Computed values

Q: What does PBEsol give for one Ru adatom on Ru(0001) with substitutional Sb at x = 0.25 in the first atomic layer (remark: functionals disagree on its spin; the added element's arrangement is assumed)?
A: The distance to the nearest Ru atom (at its lowest site) is 2.36 Å, the height above the clean surface's outermost atom (at its lowest site) is 1.32 Å, the Bader charge (at its lowest site) is -0.08 e and the magnitude of its Hirshfeld spin moment (at its lowest site) is 0.00 μB.